Computed values

[Ag(NH2OH)(OH)]⁰(aq), linear, singlet, ligand bound by 1 amine N, protonated at O on N; ligand, in any protonation state: hydroxylamine by B3LYP-D4/C-PCM with 12 explicit outer waters → mean bond length from Ag to the ligand's amine N 2.136 Å, mean bond length from Ag to hydroxide 2.104 Å, number of hydrogen bonds donated to the outer waters 4, number of hydrogen bonds accepted from the outer waters 4